Computed values

compound & space group & system & method & remark & result \\
\hline
sphalerite-type CdTe & - & bismuth on the cadmium site (Bi(Cd)), energetically preferred configuration in each charge state & r2SCAN & not checked against measurements & one third of the trace of the isotropic elastic dipole tensor, Tr(P)/3, in the +1 charge state with the Fermi energy at the valence-band edge (positive if the defect expands the lattice) 6.0 eV \\
cubic InP & F4̄3m & yttrium on the indium site (Y(In)), energetically preferred configuration in each charge state & DD-r2SCAN & - & elastic dipole P at charge 0, with P_ij = P δ_ij (positive for expansion of the host) 5.1 eV \\
zinc-blende ZnTe & - & titanium on the zinc site (Ti(Zn)), energetically preferred configuration in each charge state & HSE06 & not checked against measurements & elastic dipole P at charge 0, with P_ij = P δ_ij (positive for expansion of the host) 3.3 eV \\
zinc-blende SiGe & - & rhenium on the silicon site (Re(Si)), alloy with ordered site occupancies, energetically preferred defect structure taken separately for each charge & DD-r2SCAN & not checked against measurements & one third of the trace of the isotropic elastic dipole tensor, Tr(P)/3, in the +1 charge state with the Fermi energy at the valence-band edge (positive if the defect expands the lattice) 2.7 eV \\